Simulation summary

r2SCAN+U predicts that Rb3ThU2O9 in P3m1 has a distance to the next valence band of its spin of 0.93 eV and a distance to the valence top of the other spin of 0.88 eV.
r2SCAN+U gives Mn3Cr2Sn(PO4)6 in P1 a distance to the next valence band of its spin of 0.05 eV.